DFT results

Compound; Space group; Case; Theory; Remark; Result
Ca2Ge3O8; C2/m; germanium interstitial, at the defect's most favorable μ limit; r2SCAN with HSE06 band edges; further charges may be stable; defect formation energy E^f for a mid-gap Fermi level 2.24 eV
Pd4PtAu; P4/mmm; 197Au Mössbauer effect; DFT (r2SCAN); -; "quadrupolar splitting for Au 0.15 mm/s; electric field gradient Vzz at Au 1.42 ×10²¹ V/m²; Au quadrupolar asymmetry parameter ηQ 0.00"
MnCuAu5; P4/mmm; -; r2SCAN + spin-orbit coupling; -; "Mn orbital magnetic moment (spin quantization axis along a) -0.001 μ_B; orbital magnetic moment of manganese with spins along c -0.002 μ_B"
palladium sulfite (PdSO3); P21/m; 600 K; r2SCAN+rVV10; -; "median velocity of phonons carrying heat along the worst-conducting direction 1.6 km s⁻¹; median heat-carrier lifetime in the least thermally conductive direction 5.5 ps"
dicopper tin trisulfide (Cu2SnS3); Cc; -; DFT (r2SCAN); -; "one-dimensional rms displacement of Cu atoms at 0 K 0.054 Å; one-dimensional rms displacement of Sn atoms at 0 K 0.039 Å; one-dimensional rms displacement of S atoms at 0 K 0.051 Å"
Sc6MnGa2; P-62m; -; DFT (r2SCAN); -; magnetic ordering (Curie) temperature 719 K
Sc3RhN; Cmcm; -; DFT (r2SCAN); -; "partial DOS of Sc 3d states at EF per eV and Sc atom 0.51; partial DOS of Rh 4d states at EF per eV and Rh atom 0.13; partial DOS of N 2p states at EF per eV and N atom 0.027"
Mg4P6N12Se; I-43m; 600 K; DFT (r2SCAN); -; "frequency below which phonons contribute 50% of κL in 100 nm grains 132 cm⁻¹; frequency below which phonons contribute 90% of κL in 100 nm grains 400 cm⁻¹"